crystal  space group  functional  atomic volume [Å^3/atom]
ThRhC2  Amm2  r2SCAN meta-GGA  14.5